| formula | system | functional | smallest-magnitude principal value of the ¹⁴N hyperfine tensor [MHz] | intermediate-magnitude principal value of the ¹⁴N hyperfine tensor [MHz] | principal ¹⁴N hyperfine coupling constant of largest magnitude [MHz] | core-polarization contribution to the ¹⁴N isotropic hyperfine coupling constant [MHz] |
|---|---|---|---|---|---|---|
| 2H-AlN | ruthenium on the aluminum site (RuAl), charge -2, spin 3/2, about C3v symmetry, nucleus: N with 3 Al at 1.81 to 1.82 Å and 1 Ru at 2.21 Å, 2.21 Å from the atom with the most spin, mean of 3 alike | HSE | 2.97 | 3.07 | 4.52 | -0.99 |